First-principles data

Crystal  Space group  Functional  Result
KZn11  I4_1/amd  r2SCAN meta-GGA  density 6.53 g/cm³; energy above competing phases 36 meV/atom; cohesive energy 1.48 eV/atom; states at Fermi level 0.21 per eV per atom
LaPtSr  Pnma  r²SCAN+rVV10  density 7.85 g/cm³; energy above competing phases 55 meV/atom; cohesive energy 4.87 eV/atom; states at Fermi level 0.81 per eV per atom
KLiO7S2  P-1  r2SCAN meta-GGA  density 2.58 g/cm³; energy above competing phases -11 meV/atom; cohesive energy 4.37 eV/atom
Ca2MgPt3  R-3m  r2SCAN meta-GGA  density 10.01 g/cm³; energy above competing phases -9 meV/atom; cohesive energy 4.79 eV/atom; states at Fermi level 0.35 per eV per atom
Zr2PdGa3  Cm  r2SCAN meta-GGA  density 7.89 g/cm³; energy above competing phases 14 meV/atom; cohesive energy 4.72 eV/atom; states at Fermi level 0.43 per eV per atom
Ti5OsNb18O36  P3  r²SCAN+U  density 5.65 g/cm³; energy above competing phases 91 meV/atom
Nd6OsO12  R-3  r2SCAN meta-GGA  density 7.19 g/cm³; energy above competing phases -6 meV/atom
Ag4PbPd5Ti2  P4/mmm  r2SCAN meta-GGA  density 10.55 g/cm³; energy above competing phases 139 meV/atom; cohesive energy 3.93 eV/atom; states at Fermi level 0.49 per eV per atom
Y6SbS4  Cmcm  r²SCAN+rVV10  density 5.12 g/cm³; energy above competing phases 9 meV/atom; cohesive energy 5.69 eV/atom; states at Fermi level 0.56 per eV per atom
SSe3Ti3  P6_3/m  r²SCAN+rVV10  density 4.80 g/cm³; energy above competing phases -14 meV/atom; cohesive energy 5.18 eV/atom; states at Fermi level 0.28 per eV per atom
N6Ti4Zr  Cmcm  r2SCAN meta-GGA  density 5.48 g/cm³; energy above competing phases 0 meV/atom; cohesive energy 6.66 eV/atom; states at Fermi level 0.35 per eV per atom
sulvanite-type Cu3VTe4  P-43m  r2SCAN meta-GGA  density 6.06 g/cm³; energy above competing phases -49 meV/atom; cohesive energy 3.48 eV/atom